Calculated properties

When CsKGeF6 (#156) is calculated with PET-MAD-S 1.6+D3(BJ) (machine-learned potential) (remark: doubtful: the cell and its end members may not have kept one structure), the energy of mixing from K2GeF6 and Cs2GeF6 in the P-3 structure is 24.53 meV/atom.